Calculated properties

trigonal SnSi$_{5}$C$_{6}$ (space group P3m1, trigonal), -1.6% (0001) biaxial strain
functional: r2SCAN
a-axis length: 3.108 Å
c: 15.65 Å
ρ: 4.201 g/cm3
avg. NN distance r$_{NN}$: 1.890 Å
shortest bond length from Sn to its first coordination sphere: 2.035 Å
distance from tin to the furthest atom in its first coordination sphere: 2.195 Å

LaYTa2O8 (space group C2)
functional: PBEsol
V/N: 13 Å³ per atom

CsCdInBr2Cl4 (space group C2), on the lattice of CsZnInBr2Cl4
functional: DD-r2SCANH
calculated bandgap energy: 6.4 eV

monoclinic PoTeCl$_{2}$ (space group C2/m, monoclinic)
functional: optPBE-vdW
m$_{h}$* (harmonic average over directions): 1.694 m_0
G$_{Hill}$: 6.82 GPa
polycrystalline Young's modulus (Hill): 17.92 GPa
highest Gamma-point phonon wavenumber of the calculated cell: 274.1 1/cm
excess enthalpy over a mechanical mixture of C2/m PoCl and C2/m TeCl: -2.011 meV atom⁻¹
ν (Hill average): 0.314